DFT results

With rev-vdW-DF2, we obtain for the reaction Co(CH3C(O)CC(CH3)O)(acac)2* → Co(acac)2* + CH3C(O)CC(CH3)O* on Co/Si-terminated CoSi2(110) (acac: acetylacetonate) (remark: the barrier may be too low, as DFT didn't follow the whole path; the saddle is mainly another motion than the bond's breaking) a d(Co–O) at the transition state for the bond being cleaved of 2.95 Å, an imaginary frequency of the transition state (magnitude, rigid slab) of 81 cm⁻¹, a net charge on the adsorbate at the saddle point (Bader partitioning) of -3.58 e and a ΔZPE‡ (forward) of 0.00 eV.